Computed values

Q: What does optB88-vdW give for Sn4GeTe5 (R-3m) (remark: without LO-TO splitting)?
A: The ω_max(Γ) is 134 cm-1.